Compound & Space group & System & Functional & Result & experiment \\
\hline
Ba$_{4}$Sr$_{4}$Ca$_{4}$H$_{5}$F$_{19}$ & P$\bar{4}$2m & (112)-oriented surface & r2SCAN & E$_{surf}$ 0.41 J/m² & - \\
NiHfW$_{3}$O$_{12}$ & P2$_{1}$3 & - & HSE06 & net magnetic moment μ 0.00 μ_B/atom & - \\
mercury selenide & Pm & - & r2SCAN+rVV10 & volumetric mass density 7.31 g/cm³; decomposition energy (negative if stable) 88 meV atom⁻¹; cohesion energy 1.89 eV atom⁻¹ & HgSe (F-43m): cohesive energy 1.82 eV per atom (298 K); HgSe (tiemannite, F-43m): density 8.239 g/cm³ (X-ray) \\
Fe$_{6}$Ga & R$\bar{3}$m & (0001)-oriented surface & r2SCAN & E$_{vac}$ − E$_{F}$ 4.44 eV & - \\
Mn2Fe2BAs2 & I4/m & - & r2SCAN & net magnetic moment μ 1.47 μ_B/atom & - \\
GaTi$_{14}$Sn$_{4}$RuO$_{40}$ & P$\bar{1}$ & - & HSE06 & calculated bandgap energy 2.14 eV & - \\
beta-lead dioxide & - & - & r2SCAN+U & calculated bandgap energy 0.00 eV & optical gap 1.7 eV (β) \\
BeAl$_{6}$As$_{4}$Se$_{4}$ & F$\bar{4}$3m & magnesium substitutional on aluminum ($\mathrm{Mg_{Al}}$) & r2SCAN+rVV10, against HSE06's band edges & dopant acceptor level above the VBM 0.51 eV; deepest defect level measured from the nearest band edge 0.51 eV & - \\